crystal, symmetry, method, minimum Ir-Zn distance [angstrom], closest Zn–Zn separation [angstrom]
Ir2Zn11, I-43m, rev-vdW-DF2, 2.596, 2.592